OH-terminated α-cristobalite SiO2(101) bearing 4.9 single Si–OH groups per square nanometer, Cl atom (in Cl2HHfSe; bonded to Hf; one of 2 alike) of the adsorbed product of the step O-HfCl3* + H2Se → O-HfCl2(SeH)* + HCl (earlier: HfCl4 binds at O-H and loses Cl as HCl), surface coverage 0.61 nm⁻² by r2SCAN on r2SCAN+rVV10 geometries (remark: the product may have lower forms) => Bader charge on Cl in the ground state -0.59 e, QTAIM charge of Cl in the presence of the core hole, including the hole's charge 0.11 e, Bader electrons gained by the adsorbate upon core-hole creation (overestimates the charge transfer) 0.15, highest minus lowest initial-state Cl 2p3/2 core-level shift (CLS) among like atoms 0.28 eV
bare (-111) surface of monoclinic HfO2, Cl atom (bonded to Hf) of intact adsorbed HfCl4, surface coverage 0.76 nm⁻² by r2SCAN on r2SCAN+rVV10 geometries (remark: partly dissociated, with a bond stretched by over 18%) => Bader charge on Cl in the ground state -0.61 e, QTAIM charge of Cl in the presence of the core hole, including the hole's charge 0.11 e, Bader electrons gained by the adsorbate upon core-hole creation (overestimates the charge transfer) 0.25
clean Si(100)-p(2×2) surface with asymmetric dimers, Cl atom (in BCl2; bonded to B; one of 2 alike) of reacted BCl3 (split into BCl2 (on Si) and Cl (on Si)), surface coverage 0.85 nm⁻² by r2SCAN on r2SCAN+rVV10 geometries (remark: other products may be lower) => Bader charge on Cl in the ground state -0.69 e, QTAIM charge of Cl in the presence of the core hole, including the hole's charge 0.01 e, Bader electrons gained by the adsorbate upon core-hole creation (overestimates the charge transfer) 0.39, highest minus lowest initial-state Cl 2p3/2 core-level shift (CLS) among like atoms 0.07 eV
clean RuAl(110), Cl atom (bonded to Al and 2 Ru of the surface) of reacted HCl (split into Cl (on Al and Ru) and H (on Ru)), surface coverage 1.00 nm⁻² by r2SCAN on r2SCAN+rVV10 geometries (remark: other products may be lower) => Bader charge on Cl in the ground state -0.64 e, QTAIM charge of Cl in the presence of the core hole, including the hole's charge -0.11 e, Bader electrons gained by the adsorbate upon core-hole creation (overestimates the charge transfer) 0.48
clean (0001) surface of ruthenium, Cl atom (in Cl3Ti; bonded to Ti, and to 2 Ru of the surface) of the adsorbed product of the step TiCl4 → TiCl3* + Cl*, surface coverage 0.99 nm⁻² by r2SCAN on r2SCAN+rVV10 geometries (remark: the product may have lower forms) => Bader charge on Cl in the ground state -0.60 e, QTAIM charge of Cl in the presence of the core hole, including the hole's charge -0.07 e, Bader electrons gained by the adsorbate upon core-hole creation (overestimates the charge transfer) 0.61
clean (110) surface of molybdenum, Cl atom (in Cl3Ti; bonded to Ti, and to Mo of the surface) of the adsorbed product of the step TiCl4 → TiCl3* + Cl*, surface coverage 0.89 nm⁻² by r2SCAN on r2SCAN+rVV10 geometries (remark: the product may have lower forms) => Bader charge on Cl in the ground state -0.67 e, QTAIM charge of Cl in the presence of the core hole, including the hole's charge -0.09 e, Bader electrons gained by the adsorbate upon core-hole creation (overestimates the charge transfer) 0.63
TiN(111) covered by 2/3 ML O + 1/3 ML OH, both on the N sites that continue the bulk lattice, Cl atom (bonded to Mo; one of 2 alike) of intact adsorbed MoOCl4, surface coverage 1.08 nm⁻² by r2SCAN on r2SCAN+rVV10 geometries (remark: an idealized termination; a bond of the surface opens) => Bader charge on Cl in the ground state -0.52 e, highest minus lowest initial-state Cl 2p3/2 core-level shift (CLS) among like atoms 0.25 eV
bare a-InGaZnO4 surface, Cl atom (bonded to Zr, and to In of the surface) of intact adsorbed ZrCl4, surface coverage 0.86 nm⁻² by r2SCAN on r2SCAN+rVV10 geometries (remark: one small patch, and a learned potential made the glass) => Bader charge on Cl in the ground state -0.65 e, QTAIM charge of Cl in the presence of the core hole, including the hole's charge 0.03 e, Bader electrons gained by the adsorbate upon core-hole creation (overestimates the charge transfer) 0.22
a-Si3N4 with 4.3 NH2/nm² and 4.3 NH/nm², Cl atom (bonded to Si) of intact adsorbed SiH2Cl2, surface coverage 0.86 nm⁻² by r2SCAN on r2SCAN+rVV10 geometries (remark: one small patch, and a learned potential made the glass; the surface is metastable, as it has a lower form) => Bader charge on Cl in the ground state -0.76 e, QTAIM charge of Cl in the presence of the core hole, including the hole's charge 0.01 e, Bader electrons gained by the adsorbate upon core-hole creation (overestimates the charge transfer) 0.13